First-principles data

When Mg₄CuO₅ (P2₁/m, #11) is calculated with r2SCAN+U, the incompressibility is 154 GPa.
We ran r2SCAN on Pt₇Y₅Se₂ (I4/mmm, #139) and found that its incompressibility is 112 GPa.
When LiMn₄P₃O₁₂ (Pnma, #62) is calculated with r2SCAN+U, the incompressibility is 89 GPa.
When HgCaO₂ (P6₃/mmc, #194) is calculated with r2SCAN, the incompressibility is 77 GPa.
We ran r2SCAN+rVV10 on CdLuBaPSe₂ (Cmcm, #63) and found that its incompressibility is 51 GPa.
When ZnCs₂O₂ (Ibam, #72) is calculated with r2SCAN+rVV10, the incompressibility is 35 GPa.
When antifluorite potassium oxide (Fm-3m, #225) is calculated with r2SCAN, the incompressibility is 32 GPa.
When Sn₉Ni₈K₁₄O₃₂ (P1, #1) is calculated with r2SCAN+U, the incompressibility is 96 GPa.
When Hf₂CsS₄ (P2₁/m, #11) is calculated with r2SCAN, the incompressibility is 39 GPa.
We ran r2SCAN on GaPt₃Ca₂ (R-3m, #166) and found that its incompressibility is 127 GPa.
When W₅TaNa₂N₈ (Pmmn, #59) is calculated with r2SCAN, the incompressibility is 251 GPa.
We ran PBEsol on La₃Ba₂AsSe₂S₂ (I4/mmm, #139) and found that its incompressibility is 62 GPa.